r²SCAN+D3(BJ)-ATM run on V₂Pt₃S₃Se₇ (Cm) (remark: doubtful: it includes the strain energy of another functional's geometry) finished: formation enthalpy = -0.61 eV/atom
DFT-LDA run on Sr₄Pt₂Au (R3̄m), Ga-for-Pt substitution, doped with 12.5% gallium finished: electronic DOS in a window of about ±0.4 eV centered on the Fermi energy = 0.575 states/eV per atom
PET-MAD-S 1.6 (machine-learned potential) run on Ti₂MoCu (P4/mmm) finished: minimum optical phonon frequency ω_min at the Γ point (imaginary modes negative) = 149.4 cm-1
DFT-LDA run on NbWMn₄ (F4̄3m), Mo-for-W substitution, site fraction 1/4 (remark: doubtful: it includes the strain energy of another functional's geometry) finished: ΔE_sub = 0.04 eV